Calculated properties

r2SCAN meta-GGA gives TiCrB2 [Pmc21] a bulk modulus of 260 GPa.
r2SCAN meta-GGA predicts that BaAl2Si2 [I4/mmm] has a bulk modulus of 49 GPa.